r²SCAN run on BaZnS2 (space group P3m1) finished: electronic part of the relative permittivity at the r²SCAN level = 5.33
r²SCAN run on potassium silver hydride (K2AgH3) (space group #64) finished: electronic part of the relative permittivity at the r²SCAN level = 3.59
r²SCAN run on SrHfSiO5 (space group #15) finished: electronic part of the relative permittivity at the r²SCAN level = 3.33
r²SCAN run on sodium calcium oxide (Na2CaO2) (space group #9) finished: electronic part of the relative permittivity at the r²SCAN level = 3.02
r²SCAN run on Cs2ZnSiO4 (space group Cm) finished: electronic part of the relative permittivity at the r²SCAN level = 3.12
r²SCAN run on Tl3AsS3 (space group #160) finished: electronic part of the relative permittivity at the r²SCAN level = 8.98
r²SCAN run on ZnP2O6 (space group #41) finished: electronic part of the relative permittivity at the r²SCAN level = 2.02
r²SCAN run on Li2WO4 (space group Fd-3m) finished: electronic part of the relative permittivity at the r²SCAN level = 3.19
r²SCAN run on ordered ZnTe0.6S0.4 (space group #119) finished: electronic part of the relative permittivity at the r²SCAN level = 7.00
r²SCAN run on potassium zinc phosphide (KZnP) (space group #194) finished: electronic part of the relative permittivity at the r²SCAN level = 6.85
r²SCAN run on CaCu2S2 (space group P-3m1) finished: electronic part of the relative permittivity at the r²SCAN level = 7.44
r²SCAN run on aluminum tungsten oxide (AlWO4) (space group #12) finished: electronic part of the relative permittivity at the r²SCAN level = 5.25
r²SCAN run on sodium indium selenide (NaInSe2) (space group #166) finished: electronic part of the relative permittivity at the r²SCAN level = 6.42
r²SCAN run on Lu2TeO6 (space group P21212) finished: electronic part of the relative permittivity at the r²SCAN level = 3.67
r²SCAN run on Tl3AlF6 (space group Fm-3m) finished: electronic part of the relative permittivity at the r²SCAN level = 3.10
r²SCAN run on CsBaSF (space group #129) finished: electronic part of the relative permittivity at the r²SCAN level = 3.29